First-principles data

amorphous oxide with a metal composition of In:Ga:Zn = 4:2:3, In atom (with a share of the trapped electrons; neighbours O at 2.12, 2.15, 2.19, 2.36 and 2.42 Å; nearest metal Zn at 2.78 Å; 4.71 Å from the defect) at interstitial H (charge -1; as a hydroxyl; nearest metals Ga at 2.3 Å, Zn at 2.5 Å, Zn at 2.5 Å, Zn at 2.5 Å and Ga at 2.6 Å)
functional: r2SCAN
remark: a learned potential made the glass; it may ionize in a larger cell; metals trap two of the electrons, and in HSE06 such forms are almost never as stable as charge +1
Δns in the atomic sphere relative to the same atom without the defect: 0.11

amorphous oxide with a metal composition of In:Ga:Zn = 1:1:2, In atom (with a share of the trapped electrons; neighbours O at 2.09, 2.12 and 2.15 Å; nearest metal Zn at 2.65 Å; 2.56 Å from the defect) at interstitial H (charge -1; as a hydroxyl; nearest metals In at 2.5 Å, In at 2.6 Å, Zn at 2.6 Å, Zn at 2.8 Å and In at 2.9 Å)
functional: r2SCAN
remark: a learned potential made the glass; metals trap two of the electrons, and in HSE06 such forms are almost never as stable as charge +1
Δns in the atomic sphere relative to the same atom without the defect: 0.18

amorphous oxide with a metal composition of In:Ga:Zn = 2:1:2, In atom (with a share of the trapped electrons; neighbours O at 2.16, 2.17, 2.21 and 2.25 Å; nearest metal Zn at 2.62 Å; 2.85 Å from the defect) at interstitial H (charge -1; as a hydroxyl; nearest metals Zn at 2.4 Å, Zn at 2.4 Å, Zn at 2.6 Å, In at 2.9 Å and In at 3.0 Å)
functional: r2SCAN
remark: a learned potential made the glass; it may ionize in a larger cell; metals trap two of the electrons, and in HSE06 such forms are almost never as stable as charge +1; includes a lasting rearrangement of the glass
Δns in the atomic sphere relative to the same atom without the defect: 0.09

amorphous InGaZnO4 with a low mass density of 5.24 g cm⁻³, Ga atom (with a share of the trapped electrons; neighbours O at 1.86, 1.87 and 1.92 Å; nearest metal Ga at 2.44 Å; 1.45 Å from the defect) at an O vacancy (charge 0; the missing O was bonded to 2 Ga and 1 Zn; nearest metals Ga at 1.5 Å, Ga at 1.6 Å, Zn at 1.9 Å, Zn at 3.1 Å and Ga at 3.7 Å)
functional: r2SCAN
remark: a learned potential made the glass
Δns in the atomic sphere relative to the same atom without the defect: 0.07

amorphous oxide with a metal composition of In:Ga:Zn = 2:1:3, Zn atom (with a share of the trapped electrons; neighbours O at 2.04, 2.04 and 2.07 Å; nearest metal Zn at 2.43 Å; 3.61 Å from the defect) at interstitial H (charge -1; as a hydroxyl; nearest metals Zn at 2.3 Å, Zn at 2.4 Å, Zn at 2.5 Å, In at 2.5 Å and Zn at 2.7 Å)
functional: r2SCAN
remark: a learned potential made the glass; it may ionize in a larger cell; metals trap two of the electrons, and in HSE06 such forms are almost never as stable as charge +1; includes a lasting rearrangement of the glass
Δns in the atomic sphere relative to the same atom without the defect: 0.08

amorphous In-Zn oxide (In:Zn = 1:1), In atom (with a share of the trapped electrons; neighbours O at 2.13, 2.18, 2.21, 2.22 and 2.62 Å; nearest metal In at 2.93 Å; 2.56 Å from the defect) at interstitial H (charge -1; as a hydroxyl; nearest metals Zn at 2.5 Å, In at 2.6 Å, In at 2.7 Å, Zn at 2.8 Å and In at 2.8 Å)
functional: r2SCAN
remark: a learned potential made the glass; it may ionize in a larger cell; metals trap two of the electrons, and in HSE06 such forms are almost never as stable as charge +1; includes a lasting rearrangement of the glass
Δns in the atomic sphere relative to the same atom without the defect: 0.06

amorphous Ga-Zn oxide (Ga:Zn = 5:1), Ga atom (with a share of the trapped electrons; neighbours O at 1.87, 1.90 and 1.92 Å; nearest metal Ga at 2.47 Å; 3.35 Å from the defect) at interstitial H (charge -1; as a hydroxyl; nearest metals Ga at 2.4 Å, Ga at 2.4 Å, Zn at 2.9 Å, Ga at 2.9 Å and Ga at 3.3 Å)
functional: r2SCAN
remark: a learned potential made the glass; metals trap two of the electrons, and in HSE06 such forms are almost never as stable as charge +1
Δns in the atomic sphere relative to the same atom without the defect: 0.06

amorphous In-Ga oxide (In:Ga = 3:1), Ga atom (with a share of the trapped electrons; neighbours O at 1.84, 1.87 and 1.89 Å; nearest metal In at 2.83 Å; 1.77 Å from the defect) at an O vacancy (charge 0; the missing O was bonded to 2 In and 2 Ga; nearest metals Ga at 1.8 Å, In at 1.9 Å, Ga at 2.2 Å, In at 2.7 Å and Ga at 3.3 Å)
functional: r2SCAN
remark: a learned potential made the glass; it may ionize in a larger cell
Δns in the atomic sphere relative to the same atom without the defect: 0.07

amorphous GaZnO_x (Ga/Zn = 1/2), Zn atom (with a share of the trapped electrons; neighbours O at 1.96, 2.07 and 2.13 Å; nearest metal Zn at 2.36 Å; 4.11 Å from the defect) at interstitial H (charge -1; as a hydroxyl; nearest metals Zn at 2.4 Å, Ga at 2.4 Å, Zn at 2.4 Å, Zn at 2.7 Å and Zn at 2.7 Å)
functional: r2SCAN
remark: a learned potential made the glass; metals trap two of the electrons, and in HSE06 such forms are almost never as stable as charge +1
Δns in the atomic sphere relative to the same atom without the defect: 0.08

amorphous Ga2O3 (a-Ga2O3), Ga atom (with a share of the trapped electrons; neighbours O at 1.88, 1.94, 2.04 and 2.07 Å; nearest metal Ga at 2.60 Å; 1.63 Å from the defect) at an O vacancy (charge 0; the missing O was bonded to 3 Ga; nearest metals Ga at 1.4 Å, Ga at 1.6 Å, Ga at 2.1 Å, Ga at 3.0 Å and Ga at 3.4 Å)
functional: r2SCAN
remark: a learned potential made the glass
Δns in the atomic sphere relative to the same atom without the defect: 0.07

amorphous InGaO_x (In/Ga = 2/1), In atom (with a share of the trapped electrons; neighbours O at 2.19, 2.25, 2.27, 2.31 and 2.34 Å; nearest metal In at 2.97 Å; 4.12 Å from the defect) at interstitial H (charge -1; as a hydroxyl; nearest metals In at 2.4 Å, In at 2.6 Å, In at 2.7 Å, In at 2.8 Å and Ga at 3.1 Å)
functional: r2SCAN
remark: a learned potential made the glass; metals trap two of the electrons, and in HSE06 such forms are almost never as stable as charge +1
Δns in the atomic sphere relative to the same atom without the defect: 0.10

amorphous InZnO_x (In/Zn = 1/3), In atom (with a share of the trapped electrons; neighbours O at 2.11, 2.21, 2.30 and 2.38 Å; nearest metal Zn at 2.86 Å; 1.42 Å from the defect) at an O vacancy holding one H (charge -1; as H on metal; the missing O was bonded to 1 In and 3 Zn; nearest metals In at 1.4 Å, Zn at 1.8 Å, Zn at 2.1 Å, Zn at 2.7 Å and Zn at 3.3 Å)
functional: r2SCAN
remark: a learned potential made the glass; it may ionize in a larger cell; metals trap two of the electrons, and in HSE06 such forms are almost never as stable as charge +1
Δns in the atomic sphere relative to the same atom without the defect: 0.11

amorphous oxide with a metal composition of In:Ga:Zn = 5:1:3, In atom (with a share of the trapped electrons; neighbours O at 2.09, 2.12 and 2.24 Å; nearest metal In at 2.98 Å; 1.62 Å from the defect) at an O vacancy (charge 0; the missing O was bonded to 2 In, 1 Ga and 1 Zn; nearest metals In at 1.6 Å, In at 2.0 Å, Zn at 2.5 Å, Ga at 2.8 Å and Zn at 3.6 Å)
functional: r2SCAN
remark: a learned potential made the glass
Δns in the atomic sphere relative to the same atom without the defect: 0.15

amorphous In-Ga-Zn oxide (In:Ga:Zn = 4:1:1), In atom (with a share of the trapped electrons; neighbours O at 2.18, 2.19, 2.23 and 2.56 Å; nearest metal In at 2.95 Å; 1.73 Å from the defect) at an O vacancy holding one H (charge -1; as H on metal; the missing O was bonded to 2 In and 1 Ga; nearest metals In at 1.7 Å, In at 1.8 Å, In at 2.1 Å, In at 3.0 Å and In at 3.6 Å)
functional: r2SCAN
remark: a learned potential made the glass; it may ionize in a larger cell; metals trap two of the electrons, and in HSE06 such forms are almost never as stable as charge +1
Δns in the atomic sphere relative to the same atom without the defect: 0.18

amorphous oxide with a metal composition of In:Ga:Zn = 2:3:1, In atom (with a share of the trapped electrons; neighbours O at 2.13, 2.19, 2.21 and 2.34 Å; nearest metal Ga at 2.72 Å; 2.93 Å from the defect) at interstitial H (charge -1; as a hydroxyl; nearest metals Zn at 2.4 Å, In at 2.5 Å, In at 2.5 Å, In at 2.6 Å and In at 2.9 Å)
functional: r2SCAN
remark: a learned potential made the glass; metals trap two of the electrons, and in HSE06 such forms are almost never as stable as charge +1; includes a lasting rearrangement of the glass
Δns in the atomic sphere relative to the same atom without the defect: 0.09

amorphous oxide with a metal composition of In:Ga:Zn = 1:1:4, In atom (with a share of the trapped electrons; neighbours O at 2.21, 2.26, 2.31 and 2.65 Å; nearest metal Zn at 2.97 Å; 2.1 Å from the defect) at an O vacancy holding one H (charge -1; as H on metal; the missing O was bonded to 1 In, 1 Ga and 1 Zn; nearest metals Ga at 2.0 Å, In at 2.1 Å, Zn at 2.4 Å, In at 3.2 Å and Zn at 3.5 Å)
functional: r2SCAN
remark: a learned potential made the glass; it may ionize in a larger cell; metals trap two of the electrons, and in HSE06 such forms are almost never as stable as charge +1
Δns in the atomic sphere relative to the same atom without the defect: 0.29

amorphous In-Zn oxide (In:Zn = 1:2), In atom (with a share of the trapped electrons; neighbours O at 2.18, 2.20, 2.26 and 2.36 Å; nearest metal Zn at 2.68 Å; 3.21 Å from the defect) at interstitial H (charge -1; as a hydroxyl; nearest metals Zn at 2.5 Å, Zn at 2.5 Å, Zn at 2.7 Å, In at 2.9 Å and Zn at 3.1 Å)
functional: r2SCAN
remark: a learned potential made the glass; it may ionize in a larger cell; metals trap two of the electrons, and in HSE06 such forms are almost never as stable as charge +1; includes a lasting rearrangement of the glass
Δns in the atomic sphere relative to the same atom without the defect: 0.17

amorphous InZnO_x (In/Zn = 2/1), In atom (with a share of the trapped electrons; neighbours O at 2.03, 2.18, 2.18 and 2.39 Å; nearest metal In at 2.83 Å; 1.65 Å from the defect) at an O vacancy (charge 0; the missing O was bonded to 3 In; nearest metals In at 1.6 Å, In at 2.0 Å, In at 2.3 Å, In at 3.6 Å and In at 3.6 Å)
functional: r2SCAN
remark: a learned potential made the glass; it may ionize in a larger cell
Δns in the atomic sphere relative to the same atom without the defect: 0.09

amorphous oxide with a metal composition of In:Ga:Zn = 10:1:1, In atom (with a share of the trapped electrons; neighbours O at 2.12, 2.15 and 2.16 Å; nearest metal In at 2.87 Å; 1.53 Å from the defect) at an O vacancy (charge 0; the missing O was bonded to 3 In; nearest metals In at 1.5 Å, In at 1.9 Å, In at 2.6 Å, In at 3.0 Å and In at 3.5 Å)
functional: r2SCAN
remark: a learned potential made the glass
Δns in the atomic sphere relative to the same atom without the defect: 0.16

amorphous In-Ga-Zn oxide (In:Ga:Zn = 5:1:6), Zn atom (with a share of the trapped electrons; neighbours O at 1.97, 1.97 and 2.00 Å; nearest metal In at 2.56 Å; 2.48 Å from the defect) at an O vacancy holding one H (charge -1; as H on metal; the missing O was bonded to 2 In and 2 Zn; nearest metals Zn at 1.9 Å, In at 2.1 Å, In at 2.1 Å, Zn at 2.5 Å and In at 3.2 Å)
functional: r2SCAN
remark: a learned potential made the glass; it may ionize in a larger cell; metals trap two of the electrons, and in HSE06 such forms are almost never as stable as charge +1
Δns in the atomic sphere relative to the same atom without the defect: 0.05

amorphous In-Ga-Zn oxide (In:Ga:Zn = 3:1:1), In atom (with a share of the trapped electrons; neighbours O at 2.15 and 2.18 Å; nearest metal Zn at 2.85 Å; 1.23 Å from the defect) at an O vacancy (charge 0; the missing O was bonded to 1 In and 3 Zn; nearest metals In at 1.2 Å, Zn at 2.0 Å, Zn at 2.4 Å, Zn at 2.8 Å and Zn at 3.3 Å)
functional: r2SCAN
remark: a learned potential made the glass
Δns in the atomic sphere relative to the same atom without the defect: 0.28

amorphous GaZnO_x (Ga/Zn = 1/5), Zn atom (with a share of the trapped electrons; neighbours O at 1.94 and 2.00 Å; nearest metal Zn at 2.43 Å; 2.22 Å from the defect) at an O vacancy holding one H (charge -1; as H on metal; the missing O was bonded to 4 Zn; nearest metals Zn at 1.7 Å, Zn at 2.1 Å, Zn at 2.2 Å, Zn at 2.7 Å and Ga at 3.1 Å)
functional: r2SCAN
remark: a learned potential made the glass; it may ionize in a larger cell; metals trap two of the electrons, and in HSE06 such forms are almost never as stable as charge +1
Δns in the atomic sphere relative to the same atom without the defect: 0.07

amorphous In-Ga-Zn oxide (In:Ga:Zn = 2:1:1), In atom (with a share of the trapped electrons; neighbours O at 2.09, 2.26 and 2.32 Å; nearest metal Zn at 2.60 Å; 3.84 Å from the defect) at interstitial H (charge -1; as a hydroxyl; nearest metals Ga at 2.4 Å, Zn at 2.5 Å, In at 2.6 Å, Zn at 2.7 Å and Ga at 3.1 Å)
functional: r2SCAN
remark: a learned potential made the glass; metals trap two of the electrons, and in HSE06 such forms are almost never as stable as charge +1; includes a lasting rearrangement of the glass
Δns in the atomic sphere relative to the same atom without the defect: 0.18

amorphous oxide with a metal composition of In:Ga:Zn = 1:3:2, Zn atom (with a share of the trapped electrons; neighbours O at 1.95, 2.08 and 2.08 Å; nearest metal Ga at 2.38 Å; 2.48 Å from the defect) at interstitial H (charge -1; as a hydroxyl; nearest metals Zn at 2.4 Å, Zn at 2.5 Å, Ga at 2.5 Å, Zn at 2.8 Å and In at 3.1 Å)
functional: r2SCAN
remark: a learned potential made the glass; metals trap two of the electrons, and in HSE06 such forms are almost never as stable as charge +1; includes a lasting rearrangement of the glass
Δns in the atomic sphere relative to the same atom without the defect: 0.07